Computed values

Nb2Mo2S5Se3 [P1], tellurium on the selenium site (Te_Se) (site 1 of 3), substituted fraction x = 1/6
functional: r²SCAN+D3(BJ)
substitution energy: 0.7 eV

SrPt2CuGa [I-4m2], Cd substituting for Cu, 1 in 5
functional: r²SCAN+D3(BJ)+SOC
remark: doubtful: it includes the strain energy of another functional's geometry
substitution energy: -0.2 eV